DFT results

crystal & case & theory & remark & cell length a [Å] & c [Å] \\
\hline
layered hexagonal GaN, held flat & in-plane cell vectors of the wurtzite phase's (0001) plane scaled by +3% biaxial strain & PBEsol & not checked against measurements & 3.278 & 4.796 \\